Simulation summary

At the BEEF-vdW level, the Fe₄ZnGa (110) surface (space group C2/m) (film thickness 3.5 Å) shows a density of states within about 0.2 eV of the Fermi energy of 1.089 states/eV per atom, a spin polarisation near the Fermi level of -62.14 % and a largest on-site spin moment of 2.656 μ_B.
At the MS0 level, PtNiCu2Al6 (space group Cm) shows a density of states within about 0.2 eV of the Fermi energy of 0.192 states/eV per atom.
According to r²SCAN, the (10-10) surface of La3Pd2NiSn3 (space group P-62m) (13.1 Å film) has a density of states within about 0.2 eV of the Fermi energy of 0.479 states/eV per atom.
According to PBEsol, the IrCo₅ (010) surface (space group Cm) (film thickness 6.4 Å) has a density of states within about 0.2 eV of the Fermi energy of 1.092 states/eV per atom, a spin polarisation near the Fermi level of -56.80 % and a largest on-site spin moment of 1.972 μ_B.
According to r²SCAN, the Ir₂ZnAl (110) surface (space group Fm-3m) (film thickness 10.6 Å) (remark: doubtful) has a density of states within about 0.2 eV of the Fermi energy of 0.440 states/eV per atom.
According to PBEsol+D3, a 2D form of AuF₂ (gold difluoride) (space group Cmce) (number of layers: 4) (remark: doubtful: the k-mesh, or the interpolation on it, may be too coarse) has a density of states within about 0.2 eV of the Fermi energy of 0.409 states/eV per atom.
According to r2SCAN+rVV10, the Pt₂AgB (11-20) surface (space group R3m) (film thickness 9.1 Å) has a density of states within about 0.2 eV of the Fermi energy of 0.314 states/eV per atom.
According to PBEsol+SOC, CePd2Si2 (space group I4/mmm) has a density of states within about 0.2 eV of the Fermi energy of 1.329 states/eV per atom, a largest on-site spin moment of 0.182 μ_B and a magnitude of the largest atomic orbital magnetic moment of 0.150 μ_B. In experiments on it, the ordered moment is 0.66 μB (for Ce).